First-principles data

[RPBE//rev-vdW-DF2] reaction Ru(cymene)(tmm)* → Ru(CH2C(CH)CH2)(cymene)* + H* on Ru(0001) precovered with 7.5 CO per nm², 1.59 nm² cell, cymene: p-cymene, tmm: trimethylenemethane (remark: a lower path may have been missed; any barrier to entering the layer is left out): energy of the transition state relative to the gas-phase reactant = 1.98 eV